rMS-RPBEl predicts that a neutral C vacancy (site 1 of 3) in Hf5ZrC6 (space group P-3m1) (36-atom cell, from the pure elements) (remark: doubtful: it includes the strain energy of another functional's geometry) has an E_form of 0.90 eV.
r2SCAN+rVV10 predicts that FeBaTeO₆(11-20) surface (space group P312) (5.1 Å thick layer) has a maximum spin magnetic moment on a single atom of 2.873 μB.
hybrid DFT (HSE06) gives Cu3Au-type Mn₃Sb a magnetic moment of 3.09 μB/atom.
hybrid DFT (HSE06) predicts that a neutral native sulfur interstitial (Sᵢ) in Zn₄Hg₂S₃Se₃ (space group P1) (24-atom supercell) has a calculated largest gap near EF of 1.543 eV and a calculated HOMO-LUMO gap of 1.543 eV.